Crystal; Symmetry; Functional; Result
orthorhombic K₅SbO₄F₂; No. 38; r²SCAN; "electron mass (along b) 0.58 m_e; electron mass (along c) 0.62 m_e; electron mass (along a) 0.70 m_e"
orthorhombic LaIr₂Al₃; No. 63; r²SCAN; "nearest neighbours (Ir–Al) 2.48 Å; nearest neighbours (La–Al) 3.18 Å"
YAg3Cl6; R-3; r2SCAN+rVV10; mean electron mass 0.39 electron masses
triclinic C₁₀H₈FNO₄; No. 2; r2SCAN+rVV10; "field gradient Vzz (N) -2.50 ×10²¹ V/m²; field gradient's asymmetry (N) 0.40; quadrupole coupling size (N) 1.23 MHz; highest NQR line (N) 1.05 MHz; field gradient Vzz (F) 27.3 ×10²¹ V/m²; field gradient's asymmetry (F) 0.19"
orthorhombic MgRhP; No. 62; r²SCAN; "field gradient Vzz (P) 2.30 ×10²¹ V/m²; field gradient's asymmetry (P) 0.87"
monoclinic Sr₃Al₂P₄; No. 15; r²SCAN; "mean Bader basin volume (Sr) 19.8 Å³; mean Bader basin volume (Al) 6.6 Å³; mean Bader basin volume (P) 38.0 Å³"
MgMnGeO4; Imma; r2SCAN+U; "hole mass (along a) 2.3 m_e; hole mass (along b) 2.3 m_e; hole mass (along c) 29 m_e"
tetragonal Sr₂CoH₅; No. 107; r²SCAN; "hole mass (in the ab plane) 1.9 m_e; hole mass (along c) 2.0 m_e"